First-principles data

Formula & Symmetry & System & Functional & Remark & Result \\
\hline
Rb2NaCaF6 & Fm-3m & at 6 GPa & HSE06 & doubtful: a missing or small moment may come from starting with too little spin, or none & DOS near E$_F$ (about ±0.2 eV) 1.241 states/eV per atom \\
tetragonal Li$_3$SbS$_4$ & I$\bar{4}$2m & - & r2SCAN & - & formation energy per atom -1.01 eV/atom \\
stannite Cu$_2$MnSnSe$_4$ & - & +2% (001) biaxial strain & r2SCAN+rVV10 & - & magnetic moment per atom 0.62 μ_B/atom \\
MnInAl2 & I4/mmm & - & HSE06 & - & calculated band gap 0.00 eV \\
cubic Hf$_3$TiRh$_4$As$_4$ & P$\bar{4}$3m & - & PBEsol & - & directionally averaged hole effective mass (harmonic mean) 0.345 m_e; polycrystalline shear modulus in the Voigt-Reuss-Hill approximation 60.67 GPa; E$_{VRH}$ 162.4 GPa; maximum zone-centre vibrational frequency of the computational cell 258.7 cm^-1; enthalpy of mixing ΔH$_{mix}$ from the F$\bar{4}$3m end members TiRhAs and HfRhAs 6.056 meV atom⁻¹; ν$_H$ 0.339 \\
InGaAl2N4 & I-4 & +3% biaxial strain in the (001) plane & PBEsol & - & calculated minimum direct band gap 1.798 eV \\
rhombohedral ordered Sn$_{0.125}$Ge$_{0.25}$Si$_{0.625}$ & R3m & - & optPBE-vdW & - & formation energy per atom 0.09 eV/atom \\
trigonal Sr$_2$CaO$_3$ & P$\bar{3}$m1 & +1% (0001) biaxial strain & PBEsol & - & lowest optical-branch frequency at the BZ center (negative for an imaginary mode) 97.72 cm^-1; lattice thermal conductivity (κ$_{xx}$ + κ$_{yy}$ + κ$_{zz}$)/3 at 300 K 6.032 W/m-K; κ$_{lat}$ ⊥ c at 300 K 6.053 W/m-K; c-axis phonon thermal conductivity κ$_{ph}$ at T = 300 K 5.990 W/m-K; κ$_l$,avg (300 K, no isotope scattering) 6.050 W/m-K \\
Mg2LaAs2 & P-3m1 & - & PET-OMAD-S (machine-learned potential) & - & K$_0$ 58 GPa \\
monoclinic Si$_2$N$_2$O & Cc & - & PBEsol & - & maximum zone-centre vibrational frequency of the computational cell 983.4 cm^-1 \\
orthorhombic SrPtO$_3$ & Cmcm & - & HSE06 & - & formation energy per atom -1.55 eV/atom \\
HfTaNbSi6 & P2 & - & HSE06 & - & formation energy per atom -0.56 eV/atom \\